DFT results

DFT (r2SCAN) gives Ni_i migration in Sc2O3 (scandium(III) oxide) in Ia-3 (bixbyite, q = 0) a migration barrier for 3D diffusion of 0.81 eV.
HSE06 on a learned potential's paths gives O migration by the vacancy mechanism in LaY3O6 in Ia-3 (charge: -2, path: the easiest) a barrier height for migration of 0.69 eV.
DFT (r2SCAN) gives Sn_i migration in SiC (silicon carbide) in P63mc (4H, q = 0) (remark: r2SCAN's barrier changed by +0.55 eV from the smaller supercell to the larger, so it may not be converged in the cell's size) a ΔE_m for migration in the (0 0 1) plane of 2.79 eV and an E_m (3D, upper bound) of 3.07 eV.
RPA+ on HSE06's orbitals gives Ti_i migration in HfO2 (hafnium dioxide) (polar orthorhombic, q = +4) (remark: this method missed its lab check) a migration energy along the [0 0 1] direction of 2.61 eV.
DFT (r2SCAN) gives Zr_i migration in Ge (germanium) in Fd-3m (diamond-cubic, q = +2, unpaired electrons: 2) a migration barrier for 3D diffusion of 1.58 eV.
hybrid DFT (HSE06) gives H_i migration in ordered In0.5Ga0.5As in P-4m2 (ordered zinc-blende, q = +1) a migration energy along [0 1 0] of 0.71 eV.
RPA+ on r2SCAN's orbitals gives H_i migration in BN (boron nitride) (zinc-blende, q = -1) (remark: this method missed its lab check) an activation energy for 3D migration of 1.41 eV.
r2SCAN+U on a learned potential's paths gives Ag migration by the interstitial mechanism in 2H-AgCoO2 in P63/mmc (charge: 1, path: the easiest) a barrier height for migration of 0.12 eV.
r2SCAN on a learned potential's paths gives O vacancy diffusion in ScNbO4 (scandium niobate) in C2/m (ion charge: -2, path: the easiest) a barrier height for migration of 0.71 eV.
DFT (r2SCAN) predicts that vacancy-mediated Sr diffusion on the Sn sublattice in SnO2 (stannic oxide) in P42/mnm (rutile, q = -6) (remark: The guest and the vacancy have formal charges of one sign, so they may repel, and be kept together only by the definition) has a migration barrier for 3D diffusion of 2.54 eV.
RPA+ on HSE06's orbitals gives B migration by the interstitial mechanism in InP (zinc-blende, charge +3) (remark: The lowest form's or the saddle's largest moves, in the smaller cell and then in HSE06, add up to over 0.8 Å, so HSE06's value is less sure) an activation energy for 3D migration of 1.17 eV.
r2SCAN on a learned potential's paths gives Mg migration by the vacancy mechanism in wolframite-type MgWO4 in P2/c (charge: 2, path: the easiest) a barrier height for migration of 1.63 eV.